First-principles data

Task: estimate the harmonic transition-state theory on RPBE//rev-vdW-DF2 result for I atom transfer from adsorbed AlH(CH3)I to the Al-terminated θ-CuAl2(001) surface, leaving AlH(CH3)* (remark: an earlier saddle may be higher).
Answer: log10 of the forward rate constant in s⁻¹ (200 °C) 11.0, log10 of the forward rate constant in s⁻¹ (300 °C) 11.2, log10 of the forward rate constant in s⁻¹ (400 °C) 11.4, log10 of the backward rate constant in s⁻¹ (300 °C, per site at unit coverages) 11.4 and log10 of the reaction probability per collision from the gas (300 °C) 0.0

Task: estimate the harmonic transition-state theory on optB88-vdW//rev-vdW-DF2 result for the fragmentation of adsorbed CHCHCHCC into CHCHCH and C2 adspecies on Si-terminated CoSi2(111) (remark: the same calculation in rev-vdW-DF2 missed its lab check on barriers).
Answer: log10 of the forward rate constant in s⁻¹ (200 °C) 1.2, log10 of the forward rate constant in s⁻¹ (300 °C) 3.3, log10 of the forward rate constant in s⁻¹ (400 °C) 4.7 and log10 of the backward rate constant in s⁻¹ (300 °C, per site at unit coverages) 7.2

Task: estimate the harmonic transition-state theory on r²SCAN+rVV10//rev-vdW-DF2 result for the elementary step CF3C(O)2CHC(CF3)O* + * → CHC(CF3)O* + CF3C(O)O* on Rh(211) (remark: the same calculation in rev-vdW-DF2 missed its lab check on barriers; the slab's lower magnetic state isn't used).
Answer: log10 of the forward rate constant in s⁻¹ (200 °C) 5.3, log10 of the forward rate constant in s⁻¹ (300 °C) 6.8, log10 of the forward rate constant in s⁻¹ (400 °C) 7.8 and log10 of the backward rate constant in s⁻¹ (300 °C, per site at unit coverages) -2.7

Q: What does harmonic transition-state theory on rev-vdW-DF2 give for H loss from cyclo[C(CH3)CH2CH2CH2CH2CH2]* to the surface, giving cyclo[C(CH3)CH2CH2CH2CH2CH]* + H*, on Mo(110) (remark: this method missed its lab check on barriers)?
A: The log10 of the forward rate constant in s⁻¹ (200 °C) is 12.0, the log10 of the forward rate constant in s⁻¹ (300 °C) is 12.2, the log10 of the forward rate constant in s⁻¹ (400 °C) is 12.4 and the log10 of the backward rate constant in s⁻¹ (300 °C, per site at unit coverages) is 4.6.

Q: What does harmonic transition-state theory on r²SCAN+rVV10//rev-vdW-DF2 give for the H-transfer step from adsorbed CHCHCO to the Ru(0001) surface, CHCHCO* → CCHCO* + H* (remark: the same calculation in rev-vdW-DF2 missed its lab check on barriers)?
A: The log10 of the forward rate constant in s⁻¹ (200 °C) is 10.2, the log10 of the forward rate constant in s⁻¹ (300 °C) is 10.7, the log10 of the forward rate constant in s⁻¹ (400 °C) is 11.1 and the log10 of the backward rate constant in s⁻¹ (300 °C, per site at unit coverages) is 7.9.

Task: estimate the harmonic transition-state theory on optB88-vdW//rev-vdW-DF2 result for the elementary step *HCN → *CN + *H on the Si/Ti-terminated (131) facet of TiSi2 (C54 structure, a < b < c) (remark: the same calculation in rev-vdW-DF2 missed its lab check on barriers; the surface itself rearranges).
Answer: log10 of the forward rate constant in s⁻¹ (200 °C) 6.0, log10 of the forward rate constant in s⁻¹ (300 °C) 7.4 and log10 of the forward rate constant in s⁻¹ (400 °C) 8.3

Q: What does harmonic transition-state theory on rev-vdW-DF2 give for hydrogen abstraction from H2O* by hfac* yielding OH* and Hhfac* on the (111) face of iridium (Hhfac: hexafluoroacetylacetone (enol), hfac: hexafluoroacetylacetonate) (remark: this method missed its lab check on barriers; a lower minimum lies just before the saddle)?
A: The log10 of the forward rate constant in s⁻¹ (200 °C, per site at unit coverages) is 9.2, the log10 of the forward rate constant in s⁻¹ (300 °C, per site at unit coverages) is 9.6 and the log10 of the forward rate constant in s⁻¹ (400 °C, per site at unit coverages) is 9.9.

Q: What does harmonic transition-state theory on RPBE//rev-vdW-DF2 give for the surface reaction CHNH2_ads → CNH2_ads + H_ads on CoAl(110), Al/Co termination (remark: the saddle is mainly another motion than the bond's breaking)?
A: The log10 of the forward rate constant in s⁻¹ (200 °C) is 11.6, the log10 of the forward rate constant in s⁻¹ (300 °C) is 11.9, the log10 of the forward rate constant in s⁻¹ (400 °C) is 12.1 and the log10 of the backward rate constant in s⁻¹ (300 °C, per site at unit coverages) is 0.5.